According to r²SCAN+U, U3O8 (space group Cmmm) has a hole mass along the b-axis of 27 m0.